Simulation summary

Compound & System & Method & Remark & Result \\
\hline
Si dangling bond with two Si and one O back bonds near the Si(001)/HfO$_{2}$ interface & 0.4 Å into the Si from interface 1, the upper (001) face of Si against HfO2, total charge +1, reaction: Si-H + H on an anion → bare Si + H2 & DFT-HSE06 & one path at one site in one model; a doubtful saddle; no saddle lies above both ends; more than one step, with one saddle converged; this method missed its lab check & forward activation energy 2.34 eV \\
SiO$_{2}$/GaN(1$\bar{1}$00) interface with a nearby nitrogen vacancy & 0.5 Å into the GaN from interface 1, total charge +1, reaction: the N vacancy + H2 → 2 H on its cations & DFT-HSE06 & one path at one site in one model; may include a change elsewhere in the stack; the reactants have a lower arrangement; the start differs between HSE06 and r2SCAN; not checked against measurements & forward activation energy 0.33 eV; energy change of the reaction (products minus reactants) -1.23 eV \\
missing O atom near the interface of amorphous ZrO$_{2}$ with amorphous SiO$_{2}$ & 0.3 Å into the amorphous ZrO2 from interface 1, total charge 0, reaction: the O vacancy + H2 → 2 H on its cations & DFT-r2SCAN & one path at one site in one model; the H2 is bound to the site; may include a change elsewhere in the stack; the reactants have a lower arrangement; not checked against measurements & forward activation energy 0.12 eV; energy change of the reaction (products minus reactants) -1.16 eV \\
regular O atom near the a-Al$_{2}$O$_{3}$/a-InGaZnO$_{4}$ interface & 0.6 Å into the amorphous Al2O3 from interface 1, total charge +1, reaction: O-H → H on another O, sought towards the channel's middle & HISS & one path at one site in one model; not checked against measurements & forward activation energy 0.61 eV; E$_{TS}$ − E$_{FS}$ 1.68 eV; energy change of the reaction (products minus reactants) -1.06 eV \\
SiO2 on Si(001) (model 2) & Si dangling bond (backed by three Si, a centre of the Pb family) near the interface, 1.2 Å into the Si from interface 2, total charge 0, reaction: Si-H + H′2 → Si-H′ + HH′ & DFT-HSE06 & one path at one site in one model; the reactants have a lower arrangement; this method missed its lab check & forward activation energy 2.40 eV; energy change of the reaction (products minus reactants) -0.11 eV \\
an N dangling bond (backed by two Si) near the interface of Si2N2O on Si(001) & 4.6 Å into the amorphous Si2N2O from interface 1, total charge 0, reaction: N-H + H′2 → N-H′ + HH′ & HISS & one path at one site in one model; not checked against measurements & forward activation energy 1.90 eV; E$_{TS}$ − E$_{FS}$ 1.90 eV; energy change of the reaction (products minus reactants) 0.00 eV \\
•Si≡N3 defect near the interface of Si$_{3}$N$_{4}$ on polar-face GaN & 1.0 Å into the amorphous Si3N4 from interface 2, the N face, (000-1), of GaN against Si3N4, total charge 0, reaction: Si-H + HF → Si-F + H2 & RPBE & one path at one site in one model; not checked against measurements & forward activation energy 1.88 eV; E$_{TS}$ − E$_{FS}$ 1.52 eV; energy change of the reaction (products minus reactants) 0.37 eV \\
intact Al–O bond near the amorphous HfO$_{2}$/amorphous Al$_{2}$O$_{3}$ interface & 0.3 Å into the amorphous Al2O3 from interface 2, total charge 0, reaction: Al-O + H2O → Al-OH + H-O & DFT-HSE06 & one path at one site in one model; not checked against measurements & forward activation energy 0.82 eV; E$_{TS}$ − E$_{FS}$ 0.08 eV; energy change of the reaction (products minus reactants) 0.75 eV \\
regular O atom near the a-Al$_{2}$O$_{3}$/a-InGaZn$_{4}$O$_{7}$ interface & 3.0 Å into the amorphous Al2O3 from interface 2, total charge +1, reaction: O-H → H on another O, sought towards the channel's middle & HISS & one path at one site in one model; not checked against measurements & forward activation energy 0.19 eV; E$_{TS}$ − E$_{FS}$ 1.08 eV; energy change of the reaction (products minus reactants) -0.89 eV \\
dangling bond on a Si atom bound to one other Si and two O atoms in the vicinity of the SiO$_{2}$ interface on (110) Si$_{0.75}$Ge$_{0.25}$ pseudomorphic to Si & 1.4 Å into the amorphous SiO2 from interface 1, total charge 0, reaction: Si• + HCl → Si-Cl + H & RPBE & one path at one site in one model; not checked against measurements & forward activation energy 0.49 eV; E$_{TS}$ − E$_{FS}$ 0.34 eV; energy change of the reaction (products minus reactants) 0.14 eV \\
regular Si–Si bond near the Si(001)/Si$_{4}$O$_{5}$N$_{2}$ interface & 1.0 Å into the Si from interface 1, total charge 0, reaction: Si-Si + NH3 → Si-NH2 + H-Si & r²SCAN+rVV10 & one path at one site in one model; not checked against measurements & forward activation energy 2.35 eV; E$_{TS}$ − E$_{FS}$ 1.63 eV; energy change of the reaction (products minus reactants) 0.72 eV \\
a regular In-O bond near the interface of amorphous SiO2 on amorphous InGaZnO4 (model 2) & 0.2 Å into the amorphous SiO2 from interface 2, total charge 0, reaction: In-O + H2O → In-OH + H-O & DFT-HSE06 & one path at one site in one model; the bonds that change differ from those named; the reactants have a lower arrangement; not checked against measurements & forward activation energy 0.74 eV; energy change of the reaction (products minus reactants) 0.24 eV \\